GGA-PBEsol run on InCrTe₄ (P2/m), ε_[010] = -4.5%, uniaxial (remark: doubtful) finished: energy difference ΔE with respect to the unstrained lattice = 7.745 meV per atom
PET-OMAD-S (machine-learned potential) run on Ga₅Al₃Ca₂ (Amm2) finished: ΔE relative to the C222 configuration = 62.51 meV per atom
BEEF-vdW run on Bi₂AuCuBa₄ (P4/mmm) finished: frequency of the lowest Γ-point optical mode (negative values denote imaginary frequencies) = 34.66 cm^-1
r2SCAN-L run on CoPt₇ (I4/mmm) (remark: not the ground state; doubtful: it includes the strain energy of another functional's geometry) finished: enthalpy of formation = -0.01 eV atom⁻¹